Computed values

a single B adatom on Fe(100) by RPBE => nearest-neighbor Fe distance at the lowest-energy site 2.03 angstrom, h_ad at the global-minimum site (zero at the clean surface's outermost atom) 0.61 angstrom, net atomic charge from Bader analysis at the most stable site -0.67 e, magnitude of the adatom's Hirshfeld magnetic moment (spin only) at the lowest-energy site 0.22 μB